Simulation summary

r²SCAN run on GaP (gallium monophosphide) (F-43m, No. 216), Si substituting for Ga at the P core of a 30° Shockley partial, Burgers vector 1/6⟨112⟩, line along ⟨110⟩, glide plane (111), core structure: glide set, with its core atoms paired along the line, one defect per 15.4 Å of line finished: nearest-neighbor distance of Si in bulk, q = +1 = 2.29 Å, Löwdin charge of Si in the bulk, charge state +1 = 0.47 e
r²SCAN run on AlP (aluminum monophosphide) (F-43m, No. 216), substitutional Si on the P site at the P-core 30° Shockley partial, Burgers vector 1/6⟨112⟩, line along ⟨110⟩, glide plane (111), core structure: glide set, with its core atoms paired along the line, one defect per 15.5 Å of line finished: nearest-neighbor distance of Si in bulk, q = -1 = 2.38 Å, Löwdin charge of Si in the bulk, charge state -1 = -0.44 e